Computed values

HISS run on Ge9Si in I-4 finished: calculated maximum bandgap in the neighbourhood of the Fermi energy = 1.246 eV, calculated gap between the highest occupied and lowest unoccupied levels = 1.246 eV
DD-r²SCANH run on Ag2Br2Cl3Cs3 in Fmmm, Se on the Cl site (next to 6 Cs), substitution level 1/9 (remark: doubtful: the run may have ended in a false, metastable or unconverged electronic or spin state) finished: calculated maximum bandgap in the neighbourhood of the Fermi energy = 2.546 eV, calculated gap between the highest occupied and lowest unoccupied levels = 0.000 eV
DFT-HSE06 run on Al8NP7 in P-4m2, neutral N vacancy, 64-atom cell finished: calculated maximum bandgap in the neighbourhood of the Fermi energy = 1.731 eV, calculated gap between the highest occupied and lowest unoccupied levels = 0.000 eV
DFT-PBEsol run on H5K3Mn in I4/mcm (remark: not the ground state) finished: calculated maximum bandgap in the neighbourhood of the Fermi energy = 1.416 eV, calculated gap between the highest occupied and lowest unoccupied levels = 1.416 eV